Simulation summary

Compound	Space group	Case	Method	Remark	Mean electron mass [m_e]
Sr2HfZrO6	P4/mmm	-	DFT (PBEsol)	-	0.49
Li2LuInO4	I-4m2	-	DFT (r2SCAN)	-	0.39
In3GaSe4	P3m1	-0.75% uniaxial strain along [1-100]	PBEsol+D3(BJ)	-	0.07
CdZn3O4 (cadmium zinc oxide)	Cm	-1% [100] uniaxial strain	PBE+D3(BJ)	-	0.10
Mo4S7Se	P3m1	-1% biaxial strain in the (0001) plane	GFN1-xTB (tight binding)	doubtful: it relaxed to a cell whose proportions differ from the given one's by over 8%	0.83
LaYAl2O6	I-42m	-1.2% uniaxial strain along [100]	DFT (PBEsol)	-	0.62
Zr3TiO8 (zirconium titanium oxide)	Pmm2	-	revPBE	doubtful	2.69
ScAlNb2O8 (scandium aluminum niobium oxide)	C222	biaxially strained by +2.4% in the (010) plane	DFT (r2SCAN)	doubtful	0.53